Relaxed structures from a DFT study of a Si dangling bond (backed by three Si) near the interface of HfSiO4 on Si(001)

They can include metastable forms and reference structures, such as a clean host or a free molecule. Learned potentials proposed many of the starting structures, and made any amorphous part.

A reaction's end (H4Hf19O88Si123, charge +1, net moment 1 μB), relaxed in r2SCAN:
234
Lattice="10.8885 0 0 0 10.8885 0 -1.2979 0.0441 32.6726" pbc="T T T"
O 3.54 6.823 0.044
O 1.163 3.917 0.066
O 9.214 1.423 0.173
Si 0.237 5.231 0.443
Si 4.779 5.78 0.402
Si 5.593 10.275 0.433
Si 10.553 0.634 0.558
Si 8.074 2.533 0.639
Si 2.282 2.905 0.734
Si 2.514 7.95 0.703
Si 7.332 8.626 0.653
H 10.013 10.082 1.097
Si 9.309 4.203 1.732
Si 6.462 1.25 1.755
Si 6.399 6.838 1.8
Si 3.82 9.532 1.839
Si 3.836 4.163 1.893
Si 1.087 1.489 2.13
Si 1.096 6.722 2.051
Si 9.005 9.349 2.074
Si 5.166 2.685 3.149
Si 7.857 5.478 3.099
Si 2.457 10.858 3.246
Si 7.826 0.07 3.3
Si 10.546 2.884 3.315
Si 10.562 8.092 3.302
Si 5.099 8.162 3.278
Si 2.495 5.432 3.383
Si 6.536 4.078 4.508
Si 3.788 1.382 4.584
Si 9.223 1.436 4.626
Si 9.152 6.772 4.617
Si 1.057 9.522 4.596
Si 6.481 9.528 4.626
Si 1.072 4.116 4.702
Si 3.805 6.83 4.702
Si 10.596 0.032 5.94
Si 5.129 0.022 5.968
Si 2.427 2.708 5.991
Si 7.854 2.768 5.969
Si 5.198 5.43 5.95
Si 10.56 5.471 6
Si 2.407 8.191 6.002
Si 7.841 8.167 5.983
Si 6.499 1.389 7.313
Si 3.805 4.094 7.308
Si 1.034 6.836 7.34
Si 9.23 9.55 7.296
Si 1.061 1.357 7.352
Si 9.219 4.1 7.361
Si 6.508 6.796 7.361
Si 3.773 9.556 7.354
Si 2.419 0.015 8.728
Si 7.863 0.014 8.653
Si -0.302 2.73 8.705
Si 5.154 2.748 8.678
Si 2.426 5.463 8.651
Si 7.874 5.457 8.733
Si -0.31 8.204 8.683
Si 5.134 8.175 8.704
Si 3.81 1.399 10.042
Si 9.197 1.363 10.04
Si 1.089 4.11 10.033
Si 6.524 9.545 10.044
Si 6.492 4.09 10.076
Si 3.753 6.812 10.053
Si 9.237 6.849 10.059
Si 1.048 9.526 10.07
Si 5.169 0.035 11.392
Si 7.833 2.698 11.427
Si 2.479 2.779 11.393
Si -0.268 5.487 11.38
Si 5.124 5.469 11.416
Si 2.404 8.163 11.44
Si 7.871 8.188 11.431
Si -0.333 10.891 11.388
Si 1.089 1.378 12.636
Si 9.231 4.114 12.668
Si 3.815 9.555 12.725
Si 3.815 4.121 12.835
Si 1.054 6.803 12.833
Si 6.479 6.829 12.772
Si 9.217 9.555 12.81
Si 6.473 1.353 12.854
Si -0.243 2.757 13.933
Si 2.426 0.041 14.009
Si 7.84 5.4 14.048
Si 5.155 8.245 14.146
Si 5.14 2.746 14.246
Si 2.455 5.475 14.211
Si -0.335 8.173 14.174
Si 7.837 10.864 14.217
Si 9.305 1.451 15.298
Si 1.04 4.037 15.421
Si 9.074 6.822 15.437
Si 1.137 9.566 15.408
Si 3.655 1.38 15.507
Si 6.59 4.076 15.582
Si 3.844 6.872 15.554
Si 6.51 9.495 15.688
Si -0.142 0.198 16.613
Si -0.51 5.304 16.59
Si 5.611 5.877 16.72
Si 8.346 2.971 16.798
Si 2.726 8.529 16.824
Si 4.888 10.792 16.825
Si 2.003 2.447 16.887
Si 7.309 7.546 16.889
O 9.349 4.206 17.254
O 0.889 1.277 17.374
O 3.839 9.643 17.522
H 9.966 10.338 17.627
O 0.316 6.186 17.671
O 5.35 0.822 18.106
O 8.19 2.042 18.098
H 5.237 5.521 18.11
O 2.063 8.212 18.285
O 2.372 2.989 18.364
O 7.62 7.544 18.5
Hf 0.573 7.169 19.315
O 3.143 0.647 19.616
Si 4.775 1.003 19.604
O -0.321 0.457 19.834
O 9.903 8.569 19.768
Hf 3.185 9.42 19.889
Hf 8.83 1.728 19.952
Hf 1.509 2.104 19.974
O 9.802 5.89 20.005
O -0.125 3.266 20.141
O 4.147 7.737 20.082
O 5.085 2.451 20.225
O 4.327 5.051 20.24
O 7.504 0.39 20.299
O 1.937 6.253 20.324
O 1.261 9.218 20.344
O 8.312 3.642 20.447
Hf 8.237 7.298 20.361
Si -0.239 9.849 20.504
O 5.194 10.541 20.468
Si 9.704 4.393 20.718
Si 3.51 6.373 20.727
Si 4.235 3.625 20.998
O 2.695 3.173 21.087
O 7.591 8.992 21.272
Si 6.614 10.367 21.436
O 7.04 6.232 21.653
O 1.382 0.956 21.881
O 3.165 9.763 22.048
O 9.328 1.669 22.103
O -0.636 9.913 22.067
O 9.952 4.735 22.293
O 3.621 6.573 22.309
O 9.291 7.366 22.348
O 4.898 3.889 22.49
O 6.906 0.573 22.65
O 5.729 9.248 22.607
Si 2.664 0.299 22.704
O 3.836 1.353 22.916
Si 8.011 1.674 23.115
Si 9.657 6.038 23.221
Hf 7.341 8.008 23.192
Hf -0.187 0.408 23.3
Hf 6.551 5.049 23.31
Hf 4.127 8.191 23.317
O 7.324 3.114 23.363
O 5.733 6.968 23.898
O 2.067 8.002 24.001
O 8.244 5.904 24.052
O 1.85 10.907 24.094
Hf 4.586 2.683 24.178
O 0.04 6.181 24.186
O 8.898 1 24.345
O 7.831 9.143 24.665
Si 1.346 6.821 24.868
O -0.232 10.025 24.947
O 5.701 1.323 25.01
O 5.63 4.392 25.164
O 2.46 5.677 25.192
O 3.96 9.193 25.175
O 3.032 3.121 25.325
Hf 1.74 9.436 25.694
Hf 8.862 10.328 25.776
Si 2.55 4.404 26.188
O 0.982 7.679 26.196
Si 5.926 1.109 26.571
Si 4.541 9.269 26.69
O 7.46 0.685 26.921
O -1.035 1.201 26.921
O 1.089 4.3 26.917
O 5.675 8.177 27.076
O 5.075 10.737 27.056
Hf 5.732 4.432 27.186
O 1.237 10.635 27.202
O 5.653 2.506 27.307
O 3.607 4.629 27.436
O 8.996 9.187 27.394
O 3.193 9.102 27.557
O 7.645 4.73 27.736
Si 0.237 0.795 27.773
O 1.171 2.029 28.35
Si 5.826 7.668 28.633
Hf 8.436 1.113 28.659
O 5.207 6.162 28.657
Hf 0.623 4.1 28.757
O 9.592 3.219 28.878
Si 8.498 8.905 28.891
O 3.604 0.863 29.026
Si 8.666 4.61 28.983
O 7.411 7.692 29.008
O -0.554 0.315 29.142
O -0.903 5.624 29.064
Si 2.362 1.705 29.517
O 5.267 3.814 29.549
O 7.889 10.283 29.476
O 1.635 5.72 29.633
O 4.951 8.592 29.616
Hf 3.383 9.794 29.632
Hf 3.703 5.056 29.669
O 7.209 2.078 29.797
O -1.047 8.517 29.794
O 2.433 3.312 29.867
O 1.656 8.756 29.938
O 7.748 4.557 30.333
Si 6.57 3.406 30.419
Hf 0.195 7.01 30.381
O 1.639 0.648 30.53
Hf 0.249 10.099 30.66
O 3.963 5.4 31.577
O 3.856 10.297 31.557
O -0.933 6.112 31.724
O -0.92 0.128 31.939
O 6.121 3.203 31.956
O 0.359 8.485 32.062
H 1.635 2.188 32.32

A reaction's end (H4Hf19O88Si123, charge +1, net moment 1 μB), relaxed in r2SCAN:
234
Lattice="10.8885 0 0 0 10.8885 0 -1.2979 0.0441 32.6726" pbc="T T T"
O 9.274 1.459 0.146
O 1.237 3.953 0.063
O 3.627 6.84 0.106
Si 4.602 5.571 0.311
Si 0.272 5.238 0.436
Si 5.615 10.282 0.422
Si 8.124 2.529 0.622
Si 10.382 0.382 0.691
Si 2.28 2.871 0.742
Si 2.543 7.949 0.718
Si 7.479 8.763 0.653
H 5.96 6.151 0.977
Si 6.503 1.26 1.746
Si 9.362 4.198 1.728
Si 3.851 9.547 1.842
Si 9.249 9.611 1.909
Si 3.806 4.112 1.973
Si 6.718 7.092 2.049
Si 1.06 1.425 2.064
Si 1.112 6.74 2.053
Si 2.497 0.016 3.24
Si 5.241 2.693 3.165
Si 8.003 5.487 3.178
Si 10.597 8.191 3.241
Si 7.865 0.053 3.28
Si 10.6 2.866 3.3
Si 5.104 8.206 3.33
Si 2.499 5.462 3.407
Si 6.588 4.109 4.526
Si 3.835 1.405 4.59
Si 9.243 1.446 4.611
Si 9.264 6.851 4.633
Si 1.112 9.548 4.586
Si 6.529 9.568 4.647
Si 1.095 4.114 4.707
Si 3.834 6.834 4.727
Si 10.633 0.052 5.928
Si 5.17 0.051 5.986
Si 2.468 2.726 5.996
Si 7.903 2.786 5.975
Si 5.241 5.446 5.967
Si 10.622 5.503 6.011
Si 2.443 8.218 6.01
Si 7.887 8.191 5.99
Si 1.094 1.373 7.349
Si 6.542 1.416 7.325
Si 3.842 4.109 7.318
Si 9.274 9.576 7.3
Si 9.26 4.131 7.359
Si 6.552 6.819 7.368
Si 1.088 6.858 7.359
Si 3.812 9.579 7.361
Si 2.448 0.033 8.731
Si 7.904 0.034 8.659
Si -0.265 2.753 8.702
Si 5.191 2.765 8.688
Si 2.471 5.481 8.665
Si 7.91 5.474 8.74
Si -0.275 8.222 8.688
Si 5.172 8.195 8.708
Si 3.841 1.414 10.046
Si 9.234 1.386 10.043
Si 1.124 4.127 10.036
Si 6.561 9.565 10.048
Si 6.526 4.109 10.084
Si 3.794 6.832 10.062
Si 9.271 6.868 10.063
Si 1.08 9.543 10.075
Si -0.303 0.019 11.392
Si 5.2 0.049 11.395
Si 7.864 2.714 11.432
Si 2.509 2.793 11.397
Si -0.237 5.502 11.383
Si 5.157 5.484 11.424
Si 2.435 8.179 11.444
Si 7.902 8.204 11.435
Si 1.117 1.392 12.639
Si 9.261 4.129 12.671
Si 3.844 9.57 12.728
Si 3.842 4.133 12.838
Si 1.082 6.818 12.836
Si 6.509 6.845 12.777
Si 9.245 9.571 12.813
Si 6.501 1.367 12.857
Si -0.218 2.767 13.935
Si 2.452 0.053 14.011
Si 7.865 5.412 14.05
Si 5.178 8.256 14.149
Si 5.162 2.755 14.249
Si 2.478 5.484 14.213
Si -0.31 8.185 14.175
Si 7.861 10.876 14.22
Si 9.329 1.462 15.301
Si 1.062 4.046 15.424
Si 9.097 6.833 15.438
Si 1.161 9.578 15.408
Si 3.675 1.39 15.512
Si 6.612 4.086 15.58
Si 3.865 6.88 15.555
Si 6.53 9.507 15.689
Si -0.12 0.207 16.617
Si -0.493 5.31 16.589
Si 5.631 5.885 16.718
Si 8.364 2.978 16.797
Si 2.741 8.532 16.825
Si 4.902 10.795 16.826
Si 2.02 2.456 16.893
Si 7.325 7.556 16.883
O 9.367 4.212 17.256
O 0.907 1.286 17.39
O 3.855 9.643 17.524
H 9.985 10.339 17.623
O 0.331 6.192 17.671
O 5.356 0.823 18.11
O 8.196 2.047 18.095
H 5.262 5.532 18.111
O 2.071 8.216 18.285
O 2.381 3 18.372
O 7.623 7.551 18.496
Hf 0.568 7.179 19.313
O 3.134 0.645 19.609
Si 4.767 1.002 19.601
O -0.336 0.46 19.834
O 9.893 8.572 19.768
Hf 3.18 9.419 19.887
Hf 8.816 1.73 19.954
Hf 1.496 2.097 19.962
O 9.797 5.893 19.998
O -0.136 3.263 20.134
O 4.141 7.736 20.091
O 5.072 2.452 20.218
O 4.306 5.051 20.23
O 7.487 0.393 20.298
O 1.923 6.262 20.329
O 1.25 9.225 20.333
O 8.303 3.647 20.445
Hf 8.23 7.299 20.356
Si -0.25 9.852 20.502
O 5.179 10.538 20.469
Si 9.697 4.394 20.71
Si 3.497 6.373 20.729
Si 4.214 3.623 20.984
O 2.677 3.166 21.084
O 7.578 8.991 21.268
Si 6.6 10.364 21.434
O 7.023 6.231 21.642
O 1.364 0.949 21.879
O 3.144 9.752 22.048
O 9.311 1.665 22.108
O -0.648 9.909 22.066
O 9.944 4.733 22.285
O 3.607 6.564 22.312
O 9.274 7.362 22.346
O 4.881 3.885 22.474
O 5.712 9.24 22.602
Si 2.642 0.289 22.703
O 6.89 0.564 22.651
O 3.822 1.336 22.9
Si 7.993 1.666 23.119
Si 9.639 6.032 23.215
Hf 7.323 8.001 23.186
Hf -0.206 0.403 23.303
Hf 6.532 5.045 23.29
Hf 4.108 8.187 23.316
O 7.298 3.104 23.359
O 5.716 6.96 23.893
O 8.224 5.891 24.041
O 2.048 7.991 24.006
O 1.83 10.901 24.095
Hf 4.572 2.67 24.153
O 0.016 6.175 24.188
O 8.877 0.99 24.35
O 7.811 9.128 24.664
Si 1.324 6.81 24.867
O -0.254 10.016 24.948
O 5.682 1.315 24.998
O 5.603 4.387 25.142
O 2.429 5.656 25.188
O 3.937 9.196 25.168
O 3.007 3.097 25.289
Hf 1.708 9.427 25.702
Hf 8.837 10.311 25.783
Si 2.512 4.367 26.159
O 0.96 7.664 26.198
Si 5.893 1.103 26.561
Si 4.509 9.28 26.684
O 7.415 0.651 26.917
O 9.802 1.163 26.944
O 1.055 4.249 26.892
O 5.657 8.205 27.074
O 5.004 10.761 27.054
Hf 5.717 4.428 27.151
O 1.166 10.582 27.235
O 5.64 2.503 27.297
O 3.571 4.583 27.41
O 8.96 9.17 27.405
O 3.16 9.09 27.547
O 7.622 4.734 27.694
Si 0.175 0.75 27.808
O 1.104 1.992 28.367
O 5.169 6.139 28.591
Si 5.785 7.649 28.615
Hf 8.374 1.087 28.666
Hf 0.573 4.079 28.733
O 9.545 3.216 28.855
Si 8.629 4.612 28.95
Si 8.445 8.889 28.898
O -0.938 5.621 29.027
O 7.366 7.667 29.004
O 3.517 0.823 29.051
O -0.624 0.301 29.186
Si 2.284 1.678 29.545
O 5.237 3.806 29.545
O 7.808 10.26 29.469
Hf 3.651 5.011 29.578
O 1.6 5.71 29.589
O 4.888 8.531 29.615
Hf 3.331 9.752 29.636
O 7.169 2.075 29.8
O 2.381 3.295 29.84
O -1.112 8.511 29.82
O 1.591 8.758 29.907
O 7.709 4.57 30.296
Hf 0.16 7.013 30.337
Si 6.544 3.412 30.416
O 1.55 0.671 30.597
Hf 0.178 10.096 30.722
O 3.856 5.271 31.527
O 3.83 10.266 31.557
O -0.932 6.097 31.702
O 6.133 3.23 31.966
O 0.414 8.417 32.045
O -1.022 10.791 32.063
H 1.722 2.233 32.334

A reaction's end (H4Hf19O88Si123, charge +1, net moment 1 μB), relaxed in r2SCAN:
234
Lattice="10.8885 0 0 0 10.8885 0 -1.2979 0.0441 32.6726" pbc="T T T"
O 9.245 1.437 0.138
O 1.204 3.942 0.059
O 3.598 6.823 0.073
Si 0.253 5.232 0.441
Si 4.831 5.779 0.423
Si 5.628 10.252 0.432
Si 8.104 2.51 0.621
Si 7.435 8.657 0.607
Si 10.351 0.355 0.679
Si 2.281 2.889 0.735
Si 2.552 7.933 0.713
Si 9.331 4.19 1.718
Si 6.482 1.245 1.752
Si 6.455 6.881 1.779
Si 3.845 9.536 1.843
Si 3.847 4.156 1.889
Si 9.19 9.576 1.868
Si 1.043 1.421 2.036
Si 1.106 6.732 2.049
Si 5.192 2.691 3.138
Si 7.89 5.497 3.075
Si 10.559 8.179 3.209
Si 2.469 10.892 3.218
Si 7.856 0.032 3.266
Si 10.58 2.855 3.278
Si 5.128 8.157 3.268
Si 2.507 5.433 3.372
Si 6.564 4.093 4.481
Si 3.808 1.392 4.563
Si 9.225 1.431 4.585
Si 9.192 6.824 4.551
Si 1.081 9.531 4.554
Si 6.502 9.539 4.606
Si 1.082 4.108 4.672
Si 3.825 6.833 4.681
Si 5.146 0.03 5.95
Si 10.613 0.037 5.906
Si 7.877 2.775 5.943
Si 5.219 5.433 5.932
Si 2.445 2.715 5.973
Si 10.576 5.496 5.951
Si 2.424 8.202 5.974
Si 7.864 8.174 5.955
Si 1.074 1.361 7.322
Si 6.518 1.398 7.287
Si 3.823 4.099 7.286
Si 9.239 4.119 7.32
Si 1.054 6.843 7.307
Si 6.531 6.804 7.332
Si 3.789 9.565 7.327
Si 9.25 9.557 7.267
Si 7.882 0.02 8.634
Si 2.443 5.471 8.633
Si 2.43 0.02 8.71
Si -0.286 2.742 8.678
Si 5.17 2.751 8.664
Si 7.89 5.461 8.714
Si -0.294 8.209 8.662
Si 5.152 8.181 8.683
Si 3.822 1.401 10.021
Si 9.214 1.373 10.014
Si 1.105 4.115 10.007
Si 3.771 6.82 10.031
Si 9.252 6.854 10.034
Si 1.064 9.529 10.048
Si 6.539 9.552 10.019
Si 6.509 4.095 10.055
Si 5.18 0.037 11.382
Si 7.848 2.701 11.416
Si 2.49 2.784 11.384
Si -0.253 5.489 11.366
Si 5.139 5.473 11.406
Si 2.42 8.169 11.43
Si 7.883 8.192 11.418
Si -0.321 10.895 11.376
Si 1.101 1.379 12.622
Si 9.244 4.119 12.652
Si 3.829 9.558 12.714
Si 6.484 1.357 12.836
Si 3.828 4.124 12.821
Si 1.069 6.804 12.815
Si 6.489 6.837 12.758
Si 9.227 9.557 12.792
Si -0.235 2.759 13.937
Si 2.437 0.044 14.013
Si 7.853 5.402 14.047
Si 5.151 2.748 14.242
Si 2.468 5.479 14.208
Si -0.323 8.171 14.163
Si 5.163 8.246 14.151
Si 7.841 10.863 14.207
Si 9.308 1.443 15.285
Si 1.058 4.038 15.413
Si 9.084 6.827 15.428
Si 1.144 9.559 15.395
Si 3.666 1.388 15.502
Si 6.601 4.077 15.573
Si 3.85 6.873 15.557
Si 6.521 9.496 15.683
Si -0.144 0.184 16.602
Si -0.496 5.307 16.595
Si 5.617 5.871 16.723
Si 8.359 2.961 16.804
Si 2.727 8.534 16.837
Si 4.893 10.795 16.833
Si 2.001 2.441 16.9
Si 7.319 7.542 16.902
O 9.365 4.199 17.238
O 0.89 1.266 17.339
O 3.844 9.645 17.506
H 9.969 10.33 17.623
O 0.32 6.193 17.671
O 5.351 0.82 18.116
O 8.208 2.033 18.1
H 5.242 5.507 18.111
O 2.052 8.226 18.289
O 2.357 2.975 18.378
O 7.627 7.541 18.505
Hf 0.572 7.173 19.328
O 3.141 0.646 19.621
Si 4.775 1.003 19.615
O -0.316 0.451 19.842
O 9.902 8.57 19.777
Hf 3.186 9.427 19.942
Hf 8.833 1.718 19.973
Hf 1.512 2.107 20.021
O 9.805 5.888 20.008
O 4.148 7.738 20.068
O 5.082 2.453 20.23
O -0.119 3.268 20.157
O 4.335 5.051 20.249
O 7.497 0.39 20.306
O 1.945 6.254 20.318
O 8.316 3.639 20.439
Hf 8.232 7.292 20.385
O 1.257 9.205 20.365
Si -0.241 9.845 20.522
O 5.189 10.542 20.483
Si 9.702 4.393 20.726
Si 3.517 6.377 20.729
Si 4.246 3.629 21.017
O 2.702 3.186 21.108
O 7.59 8.993 21.282
Si 6.612 10.366 21.455
O 7.038 6.228 21.662
O 1.384 0.952 21.897
O 9.327 1.664 22.107
O 3.162 9.766 22.067
O -0.639 9.913 22.082
O 9.94 4.735 22.3
O 3.622 6.588 22.307
O 9.29 7.365 22.348
O 4.905 3.887 22.506
O 5.727 9.249 22.616
Si 2.663 0.303 22.734
O 6.907 0.578 22.66
O 3.834 1.359 22.919
Si 8.017 1.674 23.13
Si 9.656 6.041 23.228
Hf 7.342 8.008 23.211
Hf -0.188 0.397 23.333
Hf 6.551 5.04 23.344
Hf 4.132 8.19 23.347
O 7.344 3.12 23.374
O 5.732 6.969 23.915
O 2.08 7.998 24.028
O 8.244 5.917 24.063
O 1.846 10.91 24.117
Hf 4.565 2.687 24.209
O 0.044 6.188 24.181
O 8.904 1.001 24.357
O 7.833 9.154 24.667
Si 1.342 6.82 24.886
O 5.671 1.31 25.02
O -0.239 10.022 24.964
O 5.616 4.386 25.169
O 2.442 5.665 25.21
O 3.971 9.221 25.174
O 3.001 3.113 25.334
Hf 1.743 9.432 25.739
Hf 8.858 10.327 25.809
Si 2.52 4.392 26.209
O 0.963 7.677 26.208
Si 5.906 1.103 26.584
Si 4.532 9.274 26.698
O 7.443 0.688 26.921
O 1.059 4.284 26.931
O -1.057 1.18 26.95
O 5.657 8.171 27.07
O 5.059 10.737 27.091
Hf 5.707 4.429 27.218
O 1.197 10.622 27.235
O 5.62 2.501 27.307
O 3.581 4.614 27.448
O 8.973 9.172 27.409
O 3.161 9.101 27.529
O 7.623 4.724 27.736
Si 0.205 0.781 27.823
O 1.132 2.021 28.392
O 5.183 6.15 28.644
Si 5.798 7.656 28.628
Hf 8.402 1.107 28.682
Hf 0.596 4.1 28.777
O 9.565 3.216 28.887
Si 8.466 8.897 28.91
Si 8.644 4.609 28.986
O 7.38 7.682 29.01
O 3.54 0.851 29.058
O -0.924 5.62 29.056
O -0.595 0.315 29.189
O 5.249 3.815 29.542
O 7.835 10.275 29.469
Si 2.312 1.702 29.572
O 1.618 5.723 29.636
O 4.902 8.572 29.593
Hf 3.675 5.051 29.692
Hf 3.343 9.783 29.656
O 7.171 2.082 29.792
O -1.089 8.518 29.822
O 2.406 3.314 29.893
O 1.61 8.775 29.922
O 7.722 4.562 30.331
Si 6.546 3.411 30.427
Hf 0.176 7.024 30.383
O 1.578 0.672 30.602
Hf 0.195 10.106 30.733
O 3.981 5.392 31.584
O 3.844 10.268 31.56
O -0.95 6.108 31.716
H 6.566 8.295 31.913
O 6.109 3.205 31.964
O -1.038 10.798 32.045
O 0.403 8.431 32.057
H 1.688 2.223 32.321

A reaction's end (H4Hf19O88Si123, charge +1, net moment 1 μB), relaxed in r2SCAN:
234
Lattice="10.8885 0 0 0 10.8885 0 -1.2979 0.0441 32.6726" pbc="T T T"
O 1.241 3.948 0.06
O 9.237 1.432 0.151
Si 4.722 5.793 0.335
Si 0.292 5.238 0.443
Si 5.602 10.3 0.413
Si 7.479 8.798 0.548
Si 8.1 2.51 0.624
Si 10.374 0.377 0.672
Si 2.316 2.891 0.731
Si 2.496 7.946 0.69
Si 6.25 7.146 1.562
Si 9.403 4.132 1.724
Si 6.481 1.257 1.76
Si 3.834 9.529 1.826
Si 3.866 4.177 1.893
Si 9.233 9.592 1.879
Si 1.076 1.419 2.031
H 7.179 5.988 2.141
Si 1.108 6.733 2.066
Si 5.196 2.694 3.142
Si 10.576 8.178 3.222
Si 2.477 10.882 3.219
Si 7.86 0.034 3.261
Si 10.624 2.818 3.31
Si 8.115 5.282 3.301
Si 5.103 8.203 3.312
Si 2.517 5.435 3.378
Si 3.815 1.386 4.572
Si 9.241 1.413 4.605
Si 6.547 4.038 4.558
Si 9.24 6.86 4.623
Si 1.097 9.529 4.574
Si 6.524 9.551 4.626
Si 1.105 4.105 4.691
Si 3.831 6.817 4.701
Si 10.627 0.026 5.927
Si 5.158 0.032 5.964
Si 2.459 2.707 5.989
Si 7.905 2.741 5.989
Si 5.227 5.436 5.967
Si 10.61 5.481 5.99
Si 2.439 8.197 5.992
Si 7.86 8.18 5.992
Si 1.084 1.358 7.344
Si 6.525 1.382 7.325
Si 3.832 4.089 7.313
Si 1.076 6.843 7.342
Si 3.801 9.564 7.346
Si 9.265 9.554 7.297
Si 9.253 4.115 7.352
Si 6.538 6.802 7.37
Si 2.441 0.017 8.723
Si -0.273 2.737 8.698
Si 5.183 2.747 8.684
Si 2.457 5.463 8.654
Si 7.902 5.457 8.736
Si -0.282 8.203 8.682
Si 5.157 8.182 8.703
Si 7.894 10.899 8.659
Si 3.832 1.398 10.042
Si 9.223 1.37 10.038
Si 1.115 4.112 10.033
Si 6.549 9.545 10.047
Si 6.518 4.092 10.079
Si 3.78 6.817 10.055
Si 9.264 6.85 10.06
Si 1.073 9.529 10.068
Si 5.191 0.035 11.393
Si 7.856 2.699 11.429
Si 2.502 2.779 11.394
Si -0.244 5.486 11.381
Si 5.148 5.471 11.417
Si 2.426 8.165 11.44
Si 7.894 8.187 11.433
Si -0.311 10.893 11.386
Si 1.109 1.379 12.637
Si 9.252 4.115 12.67
Si 3.836 9.556 12.726
Si 3.835 4.122 12.835
Si 1.074 6.804 12.834
Si 6.499 6.83 12.775
Si 9.237 9.557 12.809
Si 6.493 1.354 12.855
Si -0.225 2.756 13.934
Si 2.444 0.041 14.009
Si 7.858 5.399 14.049
Si 5.171 8.244 14.149
Si 5.157 2.745 14.247
Si 2.473 5.474 14.212
Si -0.318 8.173 14.173
Si 7.853 10.863 14.217
Si 9.321 1.45 15.298
Si 1.056 4.038 15.423
Si 9.089 6.823 15.438
Si 1.153 9.566 15.406
Si 3.668 1.381 15.509
Si 6.605 4.076 15.581
Si 3.858 6.871 15.557
Si 6.523 9.497 15.689
Si -0.128 0.195 16.612
Si -0.497 5.304 16.59
Si 5.625 5.875 16.72
Si 8.359 2.969 16.797
Si 2.735 8.528 16.828
Si 4.897 10.79 16.827
Si 2.013 2.447 16.891
Si 7.32 7.546 16.888
O 9.363 4.203 17.252
O 0.9 1.275 17.376
O 3.849 9.639 17.521
H 9.98 10.332 17.624
O 0.325 6.186 17.672
O 5.351 0.821 18.11
O 8.195 2.039 18.095
H 5.254 5.518 18.112
O 2.063 8.216 18.286
O 2.372 2.991 18.37
O 7.621 7.545 18.498
Hf 0.567 7.175 19.316
O 3.134 0.646 19.611
Si 4.766 1.004 19.603
O -0.333 0.458 19.834
O 9.893 8.571 19.769
Hf 3.178 9.421 19.898
Hf 8.818 1.728 19.956
Hf 1.498 2.102 19.975
O 9.795 5.893 20.002
O -0.133 3.266 20.14
O 4.14 7.739 20.086
O 5.073 2.453 20.22
O 4.312 5.053 20.237
O 7.488 0.393 20.301
O 1.927 6.26 20.329
O 1.25 9.221 20.341
O 8.304 3.645 20.442
Hf 8.228 7.299 20.364
Si -0.25 9.85 20.505
O 5.179 10.541 20.472
Si 9.696 4.395 20.715
Si 3.5 6.376 20.731
Si 4.222 3.626 20.992
O 2.683 3.173 21.088
O 7.577 8.993 21.273
Si 6.599 10.368 21.44
O 7.025 6.232 21.65
O 1.366 0.953 21.881
O 9.313 1.667 22.106
O 3.147 9.76 22.053
O -0.648 9.912 22.068
O 9.939 4.736 22.29
O 3.61 6.574 22.313
O 9.276 7.366 22.347
O 4.886 3.889 22.484
O 5.713 9.248 22.609
Si 2.644 0.296 22.709
O 6.89 0.575 22.652
O 3.82 1.347 22.91
Si 7.997 1.674 23.119
Si 9.642 6.038 23.219
Hf 7.325 8.007 23.193
Hf -0.205 0.406 23.306
Hf 6.537 5.048 23.306
Hf 4.112 8.192 23.325
O 7.315 3.117 23.36
O 5.718 6.968 23.901
O 8.229 5.903 24.05
O 2.05 8.002 24.008
O 1.83 10.908 24.099
Hf 4.56 2.685 24.169
O 0.023 6.181 24.186
O 8.881 0.997 24.349
O 7.813 9.142 24.663
Si 1.328 6.82 24.87
O 5.681 1.334 25.006
O -0.254 10.023 24.951
O 5.607 4.393 25.154
O 2.438 5.673 25.193
O 3.938 9.203 25.175
O 3.002 3.114 25.309
Hf 1.709 9.437 25.707
Hf 8.838 10.322 25.787
Si 2.519 4.392 26.179
O 0.959 7.675 26.199
Si 5.897 1.116 26.567
Si 4.509 9.29 26.692
O 7.42 0.662 26.92
O 9.808 1.186 26.934
O 1.059 4.284 26.907
O 5.655 8.214 27.084
O 5.009 10.77 27.055
Hf 5.715 4.44 27.174
O 1.175 10.609 27.23
O 5.648 2.513 27.309
O 3.58 4.607 27.425
O 8.964 9.173 27.399
O 3.157 9.104 27.552
O 7.622 4.75 27.72
Si 0.184 0.781 27.799
O 1.117 2.02 28.364
O 5.172 6.16 28.615
Si 5.787 7.669 28.63
Hf 8.381 1.109 28.666
Hf 0.584 4.103 28.748
O 9.553 3.23 28.865
Si 8.458 8.897 28.897
O 3.526 0.846 29.049
Si 8.637 4.626 28.971
O 7.37 7.686 29.015
O -0.928 5.634 29.055
O -0.617 0.325 29.17
Si 2.293 1.7 29.546
O 7.831 10.275 29.466
O 5.242 3.819 29.555
Hf 3.666 5.045 29.628
O 1.61 5.727 29.604
O 4.893 8.566 29.621
Hf 3.327 9.775 29.635
O 7.174 2.085 29.811
O -1.093 8.515 29.807
O 2.389 3.314 29.862
O 1.599 8.763 29.946
O 7.718 4.576 30.319
Si 6.547 3.422 30.426
Hf 0.181 7.026 30.376
O 1.554 0.68 30.581
Hf 0.171 10.116 30.707
O 3.94 5.4 31.538
O 3.812 10.303 31.553
O -0.945 6.109 31.721
O 6.127 3.236 31.976
O -1.041 10.844 32.021
O 0.331 8.477 32.067
H 1.728 2.229 32.319
O 2.151 6.826 32.649
